{"formula": "α-ThSi2-type LaSi₂", "xc": "r²SCAN", "permittivity at 633 nm (ε1)": -3.4, "permittivity at 633 nm (ε2)": 18}